Simulation summary

When Pd4Sb4Ti3 [#6] is calculated with r²SCAN, the maximum ρλ over the transport axes is 82.1 ×10⁻¹⁶ Ω m².